Computed values

Compound & Theory & Remark & Mean coordination number ⟨r⟩ & Formation energy [eV per atom] \\
\hline
amorphous Sb0.27Se0.73 & r2SCAN+rVV10 & a learned potential made the glass & 2.41 & -0.0818 \\